{"compound": "Ti2MnIr2NiAl2", "space_group": "P-4m2", "system": "Fe substituting for Ni, 1 in 4", "method": "r²SCAN", "lattice parameter a [angstrom]": 4.212, "lattice parameter c [angstrom]": 6.012, "⟨d⟩ from the doped site to its 8 NNs [angstrom]": 2.592, "relative change in volume per atom [%]": -0.267}
{"compound": "LaYMn4Si4", "space_group": "P4/mmm", "system": "Re substituting for Mn, 1 in 12", "method": "r²SCAN", "lattice parameter a [angstrom]": 3.956, "lattice parameter c [angstrom]": 10.74, "⟨d⟩ from the doped site to its 4 NNs [angstrom]": 2.417, "relative change in volume per atom [%]": 1.032}
{"compound": "YbCr2Si2", "space_group": "I4/mmm", "method": "PBEsol", "remark": "doubtful", "lattice parameter a [angstrom]": 3.715}
{"compound": "GaAl₃B₄N₈", "space_group": "Cm", "system": "oxygen dopant on a nitrogen site (O_N) (site 3 of 8), on 1 of 16 sublattice sites", "method": "r²SCAN", "remark": "doubtful: the cells may differ in a second way, such as a distortion that only some of them made, so their differences needn't come from the stated change", "lattice parameter a [angstrom]": 19.13, "length of lattice vector b [angstrom]": 2.797, "lattice parameter c [angstrom]": 5.231, "⟨d⟩ from the doped site to its 2 NNs [angstrom]": 1.614, "relative change in volume per atom [%]": 1.785}
{"compound": "PtAgBi6", "space_group": "R-3", "method": "r²SCAN", "lattice parameter a [angstrom]": 6.971, "lattice parameter c [angstrom]": 16.61}
{"compound": "PdNb2Te6", "system": "Sn substituting for Nb in a sheet, 1 in 6", "method": "r²SCAN", "lattice parameter a [angstrom]": 3.701, "length of lattice vector b [angstrom]": 20.35, "distance between the outermost atomic planes [angstrom]": 4.473, "⟨d⟩ from the doped site to its 7 NNs [angstrom]": 3.079, "per-atom area change ΔA/A0 [%]": 3.088}
{"compound": "Cu₃Si", "system": "(0001) film, thickness: approx. 8 Å", "method": "PBEsol", "lattice parameter a [angstrom]": 5.127, "mean nearest-neighbour (NN) spacing [angstrom]": 2.494, "distance between the outermost atomic planes [angstrom]": 6.165}
{"compound": "Ta2Se", "space_group": "P4/nmm", "system": "Ge substituting for Ta (13-fold site), 12.5% Ge", "method": "r2SCAN+D3(BJ)", "lattice parameter a [angstrom]": 3.394, "lattice parameter c [angstrom]": 9.756, "⟨d⟩ from the doped site to its 13 NNs [angstrom]": 2.972, "relative change in volume per atom [%]": 0.274}
{"compound": "Ba₄CaAl₅Sn", "space_group": "P6̄m2", "system": "lead dopant on a tin site (Pb_Sn), on 1 of 4 sublattice sites", "method": "r²SCAN", "lattice parameter a [angstrom]": 5.959, "lattice parameter c [angstrom]": 11.02, "⟨d⟩ from the doped site to its 5 NNs [angstrom]": 3.518, "relative change in volume per atom [%]": 0.168}
{"compound": "Ba4BiTeO", "space_group": "P21/m", "method": "r²SCAN", "lattice parameter a [angstrom]": 7.379, "length of lattice vector b [angstrom]": 7.313, "lattice parameter c [angstrom]": 10.30}
{"compound": "ZrS₂I₂", "system": "tellurium dopant on a sulfur site (Te_S) (site 2 of 2) in a sheet, on 1 of 12 sublattice sites", "method": "HSE06", "lattice parameter a [angstrom]": 7.381, "length of lattice vector b [angstrom]": 12.52, "distance between the outermost atomic planes [angstrom]": 4.011, "average distance from the impurity site to its closest neighbour [angstrom]": 2.375, "per-atom area change ΔA/A0 [%]": 1.026}
{"compound": "Mg₃Zn₄O₇", "space_group": "Imm2", "system": "chlorine dopant on an oxygen site (Cl_O) (site 4 of 4), on 1 of 14 sublattice sites", "method": "r²SCAN", "lattice parameter a [angstrom]": 3.286, "length of lattice vector b [angstrom]": 23.07, "lattice parameter c [angstrom]": 4.606, "⟨d⟩ from the doped site to its 4 NNs [angstrom]": 2.413, "relative change in volume per atom [%]": 5.617}
{"compound": "CoNi₃GeSi₃", "space_group": "R3", "system": "tin dopant on a germanium site (Sn_Ge), on 1 of 4 sublattice sites", "method": "r²SCAN", "lattice parameter a [angstrom]": 6.358, "lattice parameter c [angstrom]": 7.890, "⟨d⟩ from the doped site to its 13 NNs [angstrom]": 2.666, "relative change in volume per atom [%]": 2.009}
{"compound": "Be₂Cd₂Zn₃S₇", "space_group": "Cm", "system": "aluminum dopant on a zinc site (Al_Zn) (site 3 of 3), on 1 of 6 sublattice sites", "method": "r²SCAN", "lattice parameter a [angstrom]": 12.66, "length of lattice vector b [angstrom]": 3.722, "lattice parameter c [angstrom]": 11.62, "⟨d⟩ from the doped site to its 4 NNs [angstrom]": 2.267, "relative change in volume per atom [%]": 0.369}
{"compound": "SrPtNiGa₂", "space_group": "Cmme", "system": "copper dopant on a nickel site (Cu_Ni), on 1 of 6 sublattice sites", "method": "r²SCAN", "lattice parameter a [angstrom]": 6.148, "length of lattice vector b [angstrom]": 6.149, "lattice parameter c [angstrom]": 9.974, "⟨d⟩ from the doped site to its 4 NNs [angstrom]": 2.457, "relative change in volume per atom [%]": 0.507}
{"compound": "Co₅B₂Si", "space_group": "Fmmm", "method": "r²SCAN", "lattice parameter a [angstrom]": 7.781, "length of lattice vector b [angstrom]": 7.787, "lattice parameter c [angstrom]": 9.762}
{"compound": "ScIn7N8", "space_group": "C2/m", "system": "As substituting for N (site 1 of 4), 1 in 16", "method": "r²SCAN", "lattice parameter a [angstrom]": 21.83, "length of lattice vector b [angstrom]": 3.341, "lattice parameter c [angstrom]": 5.769, "⟨d⟩ from the doped site to its 6 NNs [angstrom]": 2.521, "relative change in volume per atom [%]": 5.100}
{"compound": "InSb-IV", "space_group": "Cmcm", "system": "gallium dopant on an indium site (Ga_In) (site 1 of 2), on 1 of 12 sublattice sites", "method": "PBEsol", "lattice parameter a [angstrom]": 6.005, "length of lattice vector b [angstrom]": 6.127, "lattice parameter c [angstrom]": 17.54, "⟨d⟩ from the doped site to its 8 NNs [angstrom]": 3.161, "relative change in volume per atom [%]": -1.291}
{"compound": "Ca₂AgAl₇", "space_group": "P4mm", "method": "r²SCAN", "lattice parameter a [angstrom]": 4.212, "lattice parameter c [angstrom]": 11.61}
{"compound": "Sc₄HfNi₅", "space_group": "P4/mmm", "method": "r²SCAN", "lattice parameter a [angstrom]": 3.143, "lattice parameter c [angstrom]": 15.89}
{"compound": "UV₂O₆", "space_group": "P3̄1m", "system": "niobium dopant on a vanadium site (Nb_V), 16.7% Nb doping", "method": "PBEsol", "lattice parameter a [angstrom]": 4.972, "lattice parameter c [angstrom]": 4.849, "⟨d⟩ from the doped site to its 6 NNs [angstrom]": 1.989, "relative change in volume per atom [%]": 2.695}
{"compound": "Ba₂MgRuO₆", "space_group": "Fm3̄m", "system": "tin dopant on a magnesium site (Sn_Mg), on 1 of 4 sublattice sites", "method": "r²SCAN", "remark": "not the ground state", "lattice parameter a [angstrom]": 8.088, "⟨d⟩ from the doped site to its 6 NNs [angstrom]": 2.048, "relative change in volume per atom [%]": 1.222}
{"compound": "Y3Ni2CuAl3", "space_group": "P-62m", "method": "r²SCAN", "lattice parameter a [angstrom]": 6.931, "lattice parameter c [angstrom]": 3.960, "mass per unit volume [g/cm^3]": 5.329, "mean nearest-neighbour (NN) spacing [angstrom]": 2.701, "minimum distance between any two atoms [angstrom]": 2.571}
{"compound": "LaIr₂Zn₂B", "space_group": "P4/mmm", "method": "r²SCAN", "lattice parameter a [angstrom]": 4.146, "lattice parameter c [angstrom]": 5.736}